## triclinic O8ScTa2Y (P1)
GGA-PBE results
remark: doubtful: it includes the strain energy of another functional's geometry
energy of mixing from YTaO4 and ScTaO4 in the P21 structure: 8.132 meV/atom